Calculated properties

reaction chain-C6* → 2 CCC* on Si-terminated IrSi(011) (axes b < a < c), chain-C6: a chain of bare carbon atoms by rev-vdW-DF2 (remark: this method missed its lab check) => forward barrier Ea,fwd, referenced to the adsorbed reactant 1.13 eV
reaction Rh(cod)(Cp)* → Rh(Cp)* + cod* on Rh(111) precovered with 5.1 O per nm², 1.57 nm² cell, cod: 1,5-cyclooctadiene by rev-vdW-DF2 (remark: this method missed its lab check on clean surfaces' barriers; DFT didn't follow the whole path) => forward barrier Ea,fwd, referenced to the adsorbed reactant 1.63 eV
hydrogen transfer to the surface (SiH3N(CH3)2* → SiH2N(CH3)2* + H*) on Si-terminated CoSi2(111) with an initial Si adatom density of 16.1 nm⁻², slab cell with a surface area of 1.12 nm² by r2SCAN+rVV10//rev-vdW-DF2 (remark: the same calculation in rev-vdW-DF2 missed its lab check on clean surfaces' barriers) => forward barrier Ea,fwd, referenced to the adsorbed reactant 0.44 eV, apparent activation energy relative to the gas-phase reactant -0.56 eV
the reaction NH* → H* + N* on Ru(10-15) by RPBE//rev-vdW-DF2 => forward barrier Ea,fwd, referenced to the adsorbed reactant 1.09 eV
reaction Me-amd* → CH3NC(CH3)NCH2* + H* on Ni(111), Me-amd: N,N'-dimethylacetamidinate by r2SCAN+rVV10//rev-vdW-DF2 (remark: the same calculation in rev-vdW-DF2 missed its lab check) => forward barrier Ea,fwd, referenced to the adsorbed reactant 0.64 eV
the reaction Rh(acac)(CO)2* → Rh(acac)(CO)* + CO* on Al/Rh-terminated RhAl(110), acac: acetylacetonate by r2SCAN+rVV10//rev-vdW-DF2 (remark: the same calculation in rev-vdW-DF2 missed its lab check) => forward barrier Ea,fwd, referenced to the adsorbed reactant 0.55 eV, apparent activation energy relative to the gas-phase reactant -2.66 eV
the reaction CH2CHC* → CHCHC* + H* on Sc/Si-terminated ScSi(010) (axes c < a < b) by rev-vdW-DF2 (remark: this method missed its lab check) => forward barrier Ea,fwd, referenced to the adsorbed reactant 0.81 eV
MoOF3* → MoOF2* + F* on Mo(110) precovered with 10.7 O/nm², slab cell with a surface area of 1.12 nm² by r2SCAN+rVV10//rev-vdW-DF2 (remark: the same calculation in rev-vdW-DF2 missed its lab check on clean surfaces' barriers; the layer rearranges into a higher form than its reference, and a lower one may exist; the layer has a lower arrangement that the search missed) => forward barrier Ea,fwd, referenced to the adsorbed reactant 0.79 eV